DFT results

Crystal	Space group	Case	Theory	Result
orthorhombic Y₂Sb	No. 62	(001) surface, 14.4 Å film	DFT-PBEsol	average DOS within approximately ±0.2 eV of the Fermi level 1.317 states/eV per atom
Zr6GeBi2	P-62m	(10-10) surface, 13.2 Å film	DFT (LDA)	average DOS within approximately ±0.2 eV of the Fermi level 0.858 states/eV per atom
rhombohedral Ta₂CSb₂	No. 166	-	HSE06+D3(BJ)	average DOS within approximately ±0.2 eV of the Fermi level 0.357 states/eV per atom
Co3Ga2Al2	R-3m	(0001) surface, 19.2 Å film	DFT-HSE06	average DOS within approximately ±0.2 eV of the Fermi level 0.553 states/eV per atom
trigonal Ta₂Mo₂CN	No. 164	(101̄0) surface, 13.4 Å film	optB88-vdW	average DOS within approximately ±0.2 eV of the Fermi level 0.708 states/eV per atom
tetragonal LaOsGe₃	No. 107	-	DFT-HSE06	average DOS within approximately ±0.2 eV of the Fermi level 0.304 states/eV per atom
cubic NbMnFeAl	No. 216	-	TASK	average DOS within approximately ±0.2 eV of the Fermi level 0.295 states/eV per atom; mean carrier speed at the Fermi energy 4.029 10⁵ m/s; spin polarization near the Fermi level 25.29 %; largest local magnetic moment (spin contribution) 3.456 Bohr magnetons
monoclinic MoNiB₂	No. 11	-	DFT-PBEsol	average DOS within approximately ±0.2 eV of the Fermi level 0.258 states/eV per atom